DFT results

formula	space group	method	remark	onset of direct absorption at 1 per μm [eV]	calculated onset above band gap [eV]	onset of direct absorption at 10 per μm [eV]	direct absorption at 589 nm [per μm]	efficiency of an ideal solar cell 0.5 μm thick by direct absorption [%]
C25H28N2O12S2	P1, no. 1	r2SCAN+rVV10 shifted to the HSE06 gap	-	3.47	0.04	3.67	0.00	1.4
Rb2ZnSnSe4	I-42m	r2SCAN+rVV10 shifted to the HSE06 gap	-	2.83	0.07	3.20	0.00	6.4
C22H18CdN8O8	P-1	r2SCAN+rVV10 shifted to the HSE06 gap	-	3.77	0.00	3.84	0.00	0.3
C11H11F3O4	C2, no. 5	r2SCAN+rVV10 shifted to the HSE06 gap	-	4.97	0.00	4.98	0.00	0.0
C20H13Br2P	P-1, no. 2	r2SCAN+rVV10 shifted to the HSE06 gap	-	3.79	0.04	3.81	0.00	0.3
Cs2CaCl3F	Immm	r2SCAN+rVV10 shifted to the HSE06 gap	-	6.90	0.10	7.37	0.00	0.0
Na2Er2B2TeO10	P21/c, no. 14	r2SCAN shifted to the HSE06 gap	4f levels left out	5.53	0.48	5.94	0.00	0.0
Rb4NiF6 (rubidium nickel fluoride)	R-3c, no. 167	r2SCAN+U shifted to the HSE06 gap	-	7.27	1.22	7.46	0.00	0.0
YCrGeO5	Pbam, no. 55	r2SCAN+U shifted to the HSE06 gap	-	5.03	0.26	5.40	0.00	0.0
SrBiO2(NO3)	Cm	r2SCAN shifted to the HSE06 gap	-	3.51	0.24	5.17	0.00	1.1
MgMn3(P2O7)2	P21/c, no. 14	r2SCAN+U shifted to the HSE06 gap	-	5.66	0.68	7.55	0.00	0.0
Na3NdBi2S6 (sodium neodymium bismuth sulfide)	C2/m, no. 12	r2SCAN shifted to the HSE06 gap	4f levels left out	3.30	0.41	3.42	0.00	2.3
RbLiZnBr4 (rubidium lithium zinc bromide)	P21/m, no. 11	r2SCAN+rVV10 shifted to the HSE06 gap	-	4.89	0.13	5.76	0.00	0.0
Li4FeH6	R-3c	r2SCAN shifted to the HSE06 gap	-	4.10	0.23	4.44	0.00	0.0
KNa2NpCl6 (potassium sodium neptunium chloride)	R3, no. 146	r2SCAN+rVV10 shifted to the HSE06 gap	-	5.17	1.32	5.29	0.00	0.0
Rb3NpTi2O8 (rubidium neptunium titanium oxide)	P-3m1, no. 164	r2SCAN shifted to the HSE06 gap	-	3.57	0.77	4.80	0.00	1.6
BaLaGaO4 (barium lanthanum gallium oxide)	P21/m, no. 11	r2SCAN shifted to the HSE06 gap	-	5.24	0.05	6.09	0.00	0.0
RaLuSi4N7	P63mc, no. 186	r2SCAN shifted to the HSE06 gap	-	4.89	0.58	5.45	0.00	0.0
SrCa2Se3 (strontium calcium selenide)	P-3m1, no. 164	r2SCAN+rVV10 shifted to the HSE06 gap	-	3.86	0.90	3.96	0.00	0.1
OsOF5	Pnma	r2SCAN+rVV10 shifted to the HSE06 gap	-	2.88	0.14	5.28	0.00	3.7
NiGeF6	R-3, no. 148	r2SCAN+U shifted to the HSE06 gap	-	6.56	0.18	7.95	0.00	0.0
PtHBr	Ama2, no. 40	r2SCAN+rVV10 shifted to the HSE06 gap	-	2.78	0.20	2.89	0.00	6.7
C6H15ClN2O	P21, no. 4	r2SCAN+rVV10 shifted to the HSE06 gap	-	6.10	0.08	6.65	0.00	0.0
SrPbAc2O6 (strontium lead actinium oxide)	R3, no. 146	r2SCAN shifted to the HSE06 gap	-	3.87	0.42	4.13	0.00	0.1
ThS2Br2	P-1, no. 2	r2SCAN+rVV10 shifted to the HSE06 gap	-	3.35	0.20	4.22	0.00	1.1
NaScV2O7 (sodium scandium vanadium oxide)	C2, no. 5	r2SCAN shifted to the HSE06 gap	-	4.75	0.04	4.88	0.00	0.0
C14H14O3S	P-1, no. 2	r2SCAN+rVV10 shifted to the HSE06 gap	-	3.51	0.00	3.52	0.00	1.2
orthorhombic CaBi2Ta2O9	-	r2SCAN shifted to the HSE06 gap	-	4.75	0.48	5.21	0.00	0.0
GeO2	I41/amd, no. 141	r2SCAN shifted to the HSE06 gap	-	5.33	0.84	6.10	0.00	0.0
Li2ScNpO6 (lithium scandium neptunium oxide)	R3, no. 146	r2SCAN shifted to the HSE06 gap	-	2.96	0.04	3.99	0.00	4.3
Cs3Ca2HgF9 (cesium calcium mercury fluoride)	P-3m1, no. 164	r2SCAN shifted to the HSE06 gap	-	6.77	0.99	6.93	0.00	0.0
Mn5FeO12	C2/m	r2SCAN+U+rVV10 shifted to the HSE06 gap	-	3.21	0.23	3.46	0.00	2.5